formula; symmetry; theory; bulk modulus B_0 [GPa]
Hf2TeSe3; P-3m1; PBE+D3(BJ); 33